Computed values

Ho2Ti2O7 pyrochlore
functional: HSE06
remark: 4f moments left out
net magnetic moment: 0.0 μB/atom

tetragonal Be4CdPo4Te in I-4
functional: r2SCAN
net magnetic moment: 0.0 μB/atom

monoclinic Al3O4 in P21/m
functional: r2SCAN+rVV10
net magnetic moment: 0.0 μB/atom

trigonal Fe4GaSb in P3m1
functional: r2SCAN
net magnetic moment: 1.6 μB/atom